{"formula": "CuZrMg", "sg": "P4/nmm", "case": "constrained to the MgZrAg lattice", "xc": "HSE", "calculated bandgap [eV]": 0.00}
{"formula": "FeCo4Mn", "sg": "P6/mmm", "xc": "r²SCAN", "remark": "doubtful", "D(E) averaged from about 0.2 eV below to about 0.2 eV above EF [states/eV per atom]": 0.828, "spin polarization near EF [%]": -47.25, "highest spin magnetic moment among all atomic sites [Bohr magnetons]": 3.878}
{"formula": "In2BiSbTe4", "sg": "P2/m", "xc": "GGA-PBEsol", "formation energy [eV per atom]": -0.20}
{"formula": "InNbZr2", "sg": "P4/mmm", "xc": "GGA-PBEsol", "atomic volume [Å^3/atom]": 20.6}
{"formula": "KBrF2", "sg": "R-3m", "xc": "GGA-PBEsol", "conduction-band effective mass [m0]": 1.05}
{"formula": "CuPS3", "sg": "P4_2/mnm", "xc": "PBEsol+U", "atomic volume [Å^3/atom]": 20.5}
{"formula": "NbWS4", "sg": "Amm2", "xc": "HSE06+D3(BJ)", "remark": "doubtful", "D(E) averaged from about 0.2 eV below to about 0.2 eV above EF [states/eV per atom]": 0.317, "shear modulus (VRH average) [GPa]": 54.54, "VRH Young's modulus [GPa]": 131.5, "single-crystal elastic constant C11 [GPa]": 255.3, "single-crystal elastic constant C12 [GPa]": 67.45, "single-crystal elastic constant C13 [GPa]": 11.91}
{"formula": "wurtzite InP", "case": "shear strain of +1.5% between the [11-20] and [0001] directions", "xc": "GFN1-xTB (tight binding)", "frequency of the lowest Γ-point optical mode (negative values denote imaginary frequencies) [cm^-1]": 46.02}
{"formula": "half-Heusler PtHfGe", "sg": "F-43m", "case": "+1.2% uniaxial strain parallel to [001]", "xc": "r²SCAN", "frequency of the lowest Γ-point optical mode (negative values denote imaginary frequencies) [cm^-1]": 167.7, "lattice thermal conductivity at 300 K, averaged over x, y and z [W m-1 K-1]": 17.69, "lattice contribution to the thermal conductivity normal to the c axis at 300 K [W m-1 K-1]": 17.72, "c-axis κ_lat at 300 K [W m-1 K-1]": 17.62, "average lattice thermal conductivity of the isotopically pure crystal at 300 K [W m-1 K-1]": 18.26}
{"formula": "Y5Ge", "sg": "C2/m", "xc": "OFR2", "calculated bandgap [eV]": 0.00}
{"formula": "CuIrSc2", "sg": "Fm-3m", "case": "+2.4% biaxial strain in (110), no Poisson relaxation", "xc": "MACE-MPA-0 (machine-learned potential)", "frequency of the lowest Γ-point optical mode (negative values denote imaginary frequencies) [cm^-1]": 54.38}
{"formula": "Ag2POF5", "sg": "Imm2", "xc": "SevenNet-l3i5 (machine-learned potential)", "remark": "without LO-TO splitting", "highest Γ-point phonon frequency [cm^-1]": 916}
{"formula": "VBi2SbO8", "sg": "I-4", "case": "at a pressure of 20 GPa", "xc": "r²SCAN", "static εr": 47.6}
{"formula": "Zn2SiO4", "sg": "P-3m1", "xc": "PET-OMAD-S (machine-learned potential)", "frequency of the lowest Γ-point optical mode (negative values denote imaginary frequencies) [cm^-1]": 25.33, "lattice thermal conductivity at 300 K, averaged over x, y and z [W m-1 K-1]": 2.078, "lattice contribution to the thermal conductivity normal to the c axis at 300 K [W m-1 K-1]": 1.698, "c-axis κ_lat at 300 K [W m-1 K-1]": 2.836, "average lattice thermal conductivity of the isotopically pure crystal at 300 K [W m-1 K-1]": 2.093}
{"formula": "chalcopyrite AlAgTe2", "case": "(110) in-plane biaxial strain of +1.6%", "xc": "GGA-PBEsol", "remark": "doubtful", "static εr": 11.1}
{"formula": "CGe2Si5", "sg": "I-42m", "case": "+0.75% shear strain between [110] and [001]", "xc": "PET-OMat-S+D3(BJ) (machine-learned potential)", "strain-induced change in total energy [meV per atom]": 0.272, "τ [GPa]": 0.649}